(111)-oriented Cs2ThI6 surface (No. 225), 13.7 Å film | HSE06 hybrid DFT | computed band gap: 4.16 eV
HgZn3S3Se (No. 8) | HSE06 hybrid DFT | computed band gap: 1.15 eV
BaZrAs2O8 (No. 12) | HSE06 hybrid DFT | computed band gap: 5.75 eV
Zn3S2Te (No. 186) | HSE06 hybrid DFT | computed band gap: 1.19 eV
Rh8In (I4/mmm), (110) surface, 11.5 Å film | r²SCAN+rVV10 | computed band gap: 0.00 eV
(10-10)-oriented NiAs-type cobalt(II) sulfide surface, 11.4 Å film | HSE06 hybrid DFT | computed band gap: 0.00 eV
(001)-oriented NiAuSn4 surface (No. 14), 6.6 Å film | HSE06 hybrid DFT | computed band gap: 0.00 eV
(010)-oriented Hf2WTiO8 surface (No. 35), 10.1 Å film | HSE06 hybrid DFT (remark: doubtful) | computed band gap: 0.21 eV
copper cadmium germanium selenide (Cu2CdGeSe4) (No. 31), (010) slab, 13.7 Å film | HISS | computed band gap: 1.33 eV; vs observed: bulk Cu2CdGeSe4 (orthorhombic, Pmn21): band gap 1.2 eV
Pd2Ag2Zn (No. 139) | r2SCAN meta-GGA | computed band gap: 0.00 eV
(010)-oriented Ga2Al2NP3 surface (No. 8), 9.1 Å film | DFT (PBEsol) | computed band gap: 0.95 eV
ScZr8, (001) film, about 9 Å thick, with Lu for the outermost Sc | HSE06 hybrid DFT | computed band gap: 0.00 eV
HfZrSe4 (P2/m) | LDA (VWN) | computed band gap: 0.17 eV
Ni2AgIn2 (No. 156) | HSE06 hybrid DFT | computed band gap: 0.00 eV
(100)-oriented GaAl2PSb2 surface (No. 44), 8.4 Å film | HSE06 hybrid DFT | computed band gap: 1.56 eV
(11-20)-oriented YNiCuZn surface (No. 160), 4.1 Å film | rMS-RPBEl | computed band gap: 0.00 eV